DFT results

ordered InAs0.8Sb0.2 [I-4m2], +0.8% [001] uniaxial strain by HISS+SOC => calculated minimum direct band gap 0.381 eV, E(ε) − E(0) 0.351 meV/atom, uniaxial tensile stress (negative in compression) 0.501 GPa